According to the study of adsorption in HSE06+D4 (starting from r2SCAN's structures), a scheelite HfGeO4(001) slab (slab: large) has a H2O adsorption energy (HSE06+D4) of -1.02 eV, a NH3 adsorption energy (HSE06+D4) of -1.16 eV and a HSE06+D4 adsorption energy difference (H2O minus NH3) of 0.14 eV. According to the study of adsorption in HSE06+D4 (starting from r2SCAN's structures), an ordered Mg0.25Zn0.75O(010) slab (Cm) has a H2O adsorption energy (HSE06+D4) of -1.58 eV. At the the study of adsorption in HSE06+D4 (starting from r2SCAN's structures) level, a TiYSbO6(2-1-12) slab (P312) shows a H2O adsorption energy (HSE06+D4) of -1.39 eV, a NH3 adsorption energy (HSE06+D4) of -1.61 eV and a HSE06+D4 adsorption energy difference (H2O minus NH3) of 0.22 eV. At the the study of adsorption in HSE06+D4 (starting from r2SCAN's structures) level, the (0001) surface of nickel tin oxide NiSnO3 (R-3) (slab: large) shows a H2O adsorption energy (HSE06+D4) of -0.84 eV.